Calculated properties

gaseous SnMeEt⁻, doublet, anion of: ethyl(methyl)tin by ωB97X-D3(BJ) -> ZPE correction 2.678 eV
GaAs (111)B (clean, 2x2 reconstruction), neutral Sb atom on As's site, in-plane supercell area 1.66 nm² by r²SCAN+rVV10 (remark: this method missed its lab check) -> segregation energy from the fifth atomic layer to an adatom's place (negative if favourable) -0.64 eV, segregation energy from the fifth atomic layer to the top atomic layer (a site that bears an adatom) (negative if favourable) -0.17 eV, segregation energy from the fifth atomic layer to the top atomic layer (a threefold site) (negative if favourable) -0.27 eV, ΔE_seg from the 5th to the 3rd atomic layer (negative favours segregation) -0.04 eV
amorphous InGaZnO4, O atom (bonded to 1 In, 1 Ga and 2 Zn at 1.87 to 2.27 Å), quenched sample no. 7, free of defects by r²SCAN with semicore states (remark: such values missed their lab check; a learned potential made the glass) -> nuclear quadrupole coupling constant C_Q of ¹⁷O 3.18 MHz
methylated a-SiO2 (SiOCH model) with 2.8 Si-CH3 and 1.4 OH per nm², reaction Mo(cht)(CO)3 → Mo(cht)(CO)2* + CO (Mo(cht)(CO)3 = tricarbonyl(cycloheptatriene)molybdenum), 1.45 nm² slab cell, gas phase at 10 Pa by transition-state theory on rev-vdW-DF2//r²SCAN+rVV10 (remark: this method missed its lab check on sticking probabilities; one patch of a glass that a learned potential made; the slab may have a lower form; with estimated vibrations) -> Arrhenius activation energy of the surface reaction starting from the adsorbed state at 250 °C 1.73 eV, log10[k(250 °C)/s⁻¹] for the adsorbed precursor state reacting -3.5, log10 of the backward rate constant (s⁻¹) at 250 °C 11.7, log10 of the reaction probability per surface collision at 250 °C -16.1
β-trisilicon tetranitride (P6_3/m), substitutional As on the N site, charge -3, spin 1/2, on the N site with 3 Si at a mean 1.74 Å, about C1 symmetry, nucleus: Si with 3 N at 1.78 to 1.84 Å and 1 As at 2.33 Å, 2.33 Å from the atom with the most spin by DD-PBE0 on HSE06 geometries (remark: this charge is never the stable one; the isotropic part lacks core polarization) -> ²⁹Si a_iso -239 MHz, b(²⁹Si) (A∥ = a + 2b) -17.9 MHz
bare Ru(0001) surface, bis(2,4-dimethylpentadienyl)ruthenium adsorbed on a full inhibitor layer of butanethiol (bound by BuSH → C4H9S* + ½ H2; 5.7 per nm²), less one molecule per cell,, in-plane cell area 1.57 nm² by rev-vdW-DF2//r²SCAN+rVV10 (remark: not checked against measurements) -> molecular adsorption energy (negative if bound) -0.58 eV
clean rutile SnO2(110) surface after O → 2 Cl exchange at 2.3 O sites per nm², 1.29 nm² slab cell by RPBE//r²SCAN+rVV10 (remark: sensitive to the slab's thickness) -> vacuum level shift relative to the unmodified surface, referenced to the electrostatic potential deep in the slab 0.44 eV
the intermediate in the aqueous cleavage of the Si-Si bond of SiH2(OH)-SiH2BH3⁻ (a cluster model of boron-doped silicon) by HF, 3 further explicit waters, etchant at 1 mol/L, associative path; at this point: adduct by ωB97M-V/SMD//B3LYP-D4 -> WBI of the Si–Si bond to the leaving group 0.95, intrinsic atomic orbital (IAO) charge on the Si center 0.85 e, IAO charge q(Si) of the leaving atom 0.28 e, WBI(Si–F, new bond) 0.32
Mo(cyclo[C(CH2)CHCHCHCHCH])(PhMe) adsorbed on Mo(110) by rev-vdW-DF2 -> shortest Mo(adsorbate)–Mo(surface) bond length 2.34 angstrom, minimum adsorbate–surface C–Mo distance 2.14 angstrom, maximum C–C bond distance in the adsorbate 1.53 angstrom, longest Mo–C bond in the adsorbed species 2.48 angstrom
AlN(0001) with 75% of the surface Al atoms bearing NH2 and 25% bearing NH3, reaction N-H* + Ru(PhEt)(Et-chd) → N-Ru(PhEt)(Et-chd·H)* (Ru(PhEt)(Et-chd) = (1-ethyl-1,4-cyclohexadiene)(ethylbenzene)ruthenium), 1.00 nm² slab cell, gas phase at 10 Pa by transition-state theory on HSE06-D3(BJ)//r²SCAN+rVV10 (remark: r2SCAN+rVV10 missed its lab check on sticking probabilities; a lower path may exist; crowded by its periodic images; includes a surface proton's move; the polar slab has an unscreened field; the product can fall back, so it assumes a further step that takes 1 s; with estimated vibrations) -> log10(r_net / s⁻¹) per site at 150 °C, competing reactions neglected -37.3, log10(r_net / s⁻¹) per site at 250 °C, competing reactions neglected -33.5, log10(r_net / s⁻¹) per site at 350 °C, competing reactions neglected -30.8, log10(r_net / s⁻¹) per site at 450 °C, competing reactions neglected -28.8
hexagonal germanium oxide, substitutional Mo on the Ge site by HSE06 -> Mo–O nearest-neighbour bond length for charge +2 1.75 angstrom, Mo dopant offset from the lattice site at q = +2 0.02 angstrom, Mo–O nearest-neighbour bond length for charge +1 1.81 angstrom, Mo dopant offset from the lattice site at q = +1 0.01 angstrom, Mo–O nearest-neighbour bond length for charge 0 1.88 angstrom, Mo dopant offset from the lattice site at q = 0 0.06 angstrom
a-Al2O3 with a surface OH coverage of 7.2 per nm², reaction [C5H7O2]* + MoOCl4 → Cl* + [C5H7O2]MoOCl3* at a full inhibitor layer of acetylacetone (enol) (bound by Hacac + OH* → C5H7O2* + H2O; 3.6 per nm²), 1.11 nm² slab cell, gas phase at 10 Pa by transition-state theory on HSE06-D3(BJ)//r²SCAN+rVV10 (remark: not checked against measurements; a higher saddle may lie on the way; a product has no bond to the surface, and might desorb; an unconfirmed saddle; one patch of a glass that a learned potential made; the adsorbed precursor is ionized, so this holds only at about one per cell; the slab has a lower form; with estimated vibrations) -> log10(r_net / s⁻¹) per site at 250 °C, competing reactions neglected -22.5, log10(r_net / s⁻¹) per site at 400 °C, competing reactions neglected -17.6, log10(r_net / s⁻¹) per site at 550 °C, competing reactions neglected -14.4
Cl-substitutional C in freestanding ML BiOCl by r²SCAN+rVV10 (remark: one charge is never the lowest in HSE06 (negative U); such values missed their lab check) -> ε(-2/-1) − Ev 2.17 eV, Ec − ε(-2/-1) 1.03 eV, defect level ε(-1/-2) with respect to the vacuum level -5.54 eV
reaction Ni(EtCp)* → Ni(cyclo[C(CHCH3)CHCHCHCH])* + H* on Al/Ni-terminated NiAl(110) by rev-vdW-DF2 (remark: this method puts whole depositions too far uphill) -> energy of reaction with all species adsorbed separately 0.62 eV
clean NiSi(010) surface (indexed in Pnma with b as the shortest axis), Si atom (in SiH3; bonded to 3 H, and to 2 Ni and Si of the surface) of reacted SiH3Cl (split into SiH3 (on Ni and Si) and Cl (on Si)), θ = 0.89 nm⁻² by RPBE ΔSCF on r²SCAN+rVV10 geometries (remark: not checked against measurements; the thin slab distorts; the surface is metastable, as it has a lower form; other products may be lower) -> Si 2p3/2 CLS (reference: Si bonded to 3 H and Cl in SiH3Cl gas, WF of the adsorbate-free surface added) -3.31 eV
gas-phase reaction BH2(NH2) → BH2 + NH2 by ωB97M-V//PBE0-D3(BJ) (remark: not checked against measurements) -> bond dissociation enthalpy at 298 K 600.1 kJ mol⁻¹, ΔG (298 K, 1 bar) 552 kJ mol⁻¹, ΔG (500 K, 1 bar) 519 kJ mol⁻¹, ΔG (700 K, 1 bar) 485 kJ mol⁻¹
polar orthorhombic (Pca21) ZrO2 with Al on 6.25% of the cation sites and compensating vacancies on 1.56% of the O sites, (111) film, +1% biaxial strain, one Zr30Al2O63 SQS, lowest-barrier unconstrained switching path found, 32 f.u. by HSE06 on r²SCAN+rVV10 geometries (remark: not checked against measurements) -> transition-state energy for polarization switching, relative to the initial polar state 22.9 meV per formula unit
In-Ga-Zn oxide (amorphous, 2:1:1 metal atomic ratio), In atom (bonded to 6 O; 2.60 Å from the defect) at interstitial H (charge -1; as a hydroxyl; nearest metals In at 2.5 Å, Zn at 2.5 Å, In at 2.6 Å, In at 2.6 Å and Zn at 2.7 Å) by r2SCAN (remark: not checked against measurements; a learned potential made the glass; metals trap two of the electrons, and in HSE06 such forms are almost never as stable as charge +1; without the cell's charged background, about 0.2 eV higher per unit of positive charge; with the core hole its sign may differ) -> In 1s XPS binding energy shift (initial-state approximation) referenced to the mean of all In sites in the defect-free film -0.21 eV, initial-state contribution to the In 1s binding energy shift, referenced to the same atom with no defect present 0.10 eV
gas-phase dissociative electron attachment e⁻ + AsH2(OEt) → AsH2⁻ + OEt by PBE0-D3(BJ)//ωB97X-D3(BJ) (remark: not checked against measurements; a structure keeps a stray imaginary mode) -> thermochemical onset at 0 K 1.49 eV
Ir(cyclo[C(CHCH3)CHCHCHCH])(cod) adsorbed on Si-terminated IrSi(011) (axes b < a < c), cod: 1,5-cyclooctadiene by optB88-vdW//rev-vdW-DF2 (remark: the same calculation in rev-vdW-DF2 missed its lab check; some starts fell apart, so it may be short-lived) -> reaction energy of formation from solid iridium, gaseous CH4 and gaseous H2 13.27 eV
an adlayer of CO on Co/Si-terminated CoSi2(110), 1.21 nm² cell by r²SCAN+rVV10//rev-vdW-DF2 (remark: not checked against measurements) -> integral adsorption energy per adsorbate at 0.8 nm⁻² (negative if bound) -1.85 eV, integral adsorption energy per adsorbate at 3.3 nm⁻² (negative if bound) -1.91 eV, integral adsorption energy per adsorbate at 4.9 nm⁻² (negative if bound) -1.95 eV, integral adsorption energy per adsorbate at 5.8 nm⁻² (negative if bound) -1.83 eV, integral adsorption energy per adsorbate at 6.6 nm⁻² (negative if bound) -1.74 eV, integral adsorption energy per adsorbate at 8.2 nm⁻² (negative if bound) -1.61 eV
gaseous PCl2(OiPr), name: dichloro(isopropoxy)phosphine by binary-encounter-Bethe (BEB) theory on Hartree-Fock orbitals with an ωB97M-V threshold (remark: not checked against measurements) -> total electron ionization cross section at 100 eV 17.3 Å², total electron ionization cross section at 200 eV 13.7 Å², total electron ionization cross section at 500 eV 8.06 Å², total electron ionization cross section at 1000 eV 4.88 Å²
β-gallia (C2/m), substitutional Si on the Ga site complexed with a H interstitial defect, charge 0, at a 4-fold site of Ga, C1 symmetry, local vibrational mode: the 4th highest of 5, mainly a stretch of O-Si by r2SCAN (remark: its lab check passed, but had no case like this; may lie within the host's longitudinal optical band) -> harmonic vibrational frequency 843 cm^-1, harmonic vibrational frequency with silicon-30 substituted for the defect's silicon-28 atom 836 cm^-1, harmonic wavenumber after ¹⁶O → ¹⁸O isotopic substitution of one oxygen atom 1.70 Å from the defect's silicon 826 cm^-1
wurtzite ZnO with Mg on 50% of the cation sites, with the dopants confined to every second basal plane, stress-free, Zn24Mg24O48 cell by r²SCAN+rVV10 -> Q_Bader(Mg), mean 1.73 e, Q_Bader(Zn), mean 1.27 e, Q_Bader(O), mean -1.50 e
bare W(110) versus amorphous SiO2 with 4.1 OH per nm², initial uptake of (cyclopentadienyl)tris(dimethylamido)hafnium after the inhibitor thiophene (100 Pa; a layer with a one-molecule gap in each cell wherever it stays), precursor at 10 Pa by transition-state theory on optB88-vdW//r²SCAN+rVV10 (no better than guessing on published processes) (remark: r2SCAN+rVV10 missed its lab check on sticking probabilities; first steps on ideal surfaces, not a film's selectivity; one patch of a glass that a learned potential made; the slab has a lower form; this approach missed its lab check on selectivity; uptake on W(110) is rough) -> log10 of the W(110)/SiO2 uptake rate ratio at 150 °C 0.0, log10 of the W(110)/SiO2 uptake rate ratio at 250 °C -0.7, log10 of the W(110)/SiO2 uptake rate ratio at 350 °C -2.2
polar orthorhombic (Pca21) HfO2 with Be on 3.12% of the cation sites and compensating vacancies on 1.56% of the O sites, unstressed, one Hf31BeO63 SQS, uniform polarization inversion, polar → tetragonal → reversed polar by LDA (remark: not checked against measurements; the tetragonal structure is distorted) -> transition-state energy for polarization switching, relative to the initial polar state 56.7 meV per formula unit, reaction energy of polarization switching, E_final − E_initial, without dopant rearrangement 4.5 meV per formula unit, half of the polarisation reversal 2P_s along the c-axis 53.2 μC/cm2
an adatom of F on free-standing monolayer 1T-ZrSe2 by dielectric-dependent range-separated hybrid r²SCAN (remark: a charge is only barely stable) -> stable charge state at midgap Fermi level -1 e, upper end of the range of stable charges 1 e, minimum stable defect charge q_min -1 e
pseudomorphic Fe on bare ZrN(100) by rev-vdW-DF2 (remark: the same calculation in r2SCAN+rVV10 missed its lab check on wetting) -> energy change per atom on transferring metal from its unstrained bulk to monolayer 1 (negative when it wets) 1.44 eV, energy per atom to add ML 2, referenced to strain-free bulk metal -0.46 eV, energy per atom to add ML 3, referenced to strain-free bulk metal 0.33 eV, energy per unit area to cover the bare substrate with one monolayer taken from the bulk metal 2.20 J m-2, −E_ads per atom for the first monolayer, relative to free atoms (positive = bound) 3.59 eV
tetragonal Mo2N (dimolybdenum nitride) (I4_1/amd), crystal structure from r2SCAN by HSE06 (remark: the lattice has imaginary phonons at 295 K in one or more functionals) -> G/A (ballistic) across (001) 0.830 ×10¹⁵ S/m², G/A (ballistic) across (100) 0.892 ×10¹⁵ S/m², G/A (ballistic) across (110) 0.889 ×10¹⁵ S/m², G/A (ballistic) across (101) 0.893 ×10¹⁵ S/m², G/A (ballistic) across (111) 0.894 ×10¹⁵ S/m²
Y–Ce co-doped polar o-phase Hf0.5Zr0.5O2 (Pca2_1) with Y on 12.5% and Ce on 6.25% of cation sites, compensated by vacancies on 3.12% of O sites, fully relaxed Hf13Zr13Y4Ce2O62 supercell, one special quasi-random structure by HSE06 (remark: not checked against measurements; the polar phase is strongly distorted; a more distorted form of the stress-free polar phase is lower) -> average high-frequency dielectric constant ε∞ 4.48
P42/mnm phase of SnO2 in which fluorine substitutes for 1.04% of the oxygen atoms (5.7×10²⁰ dopants per cm³), neutral dopants in a periodic supercell, undoped r2SCAN lattice parameters, without SOC by r2SCAN (remark: not checked against measurements) -> EF − E_CBM 0.892 eV
N_O point defect in a-ZrO2 sandwiched by Pt(111) contacts, mixed Pt/Zr site (1 Pt, 3 Zr), 1.0 Å from the electrode's outermost plane at interface 1, 9.9×10¹³ cm⁻² by HSE06 (remark: one site in one model; the defect moves or rebonds away from this site; includes a wider rearrangement of the stack; its own relaxation would lower it; run without spin; not checked against measurements) -> E^f at EF of the metal electrode, vs. N2 and O2 molecules 2.16 eV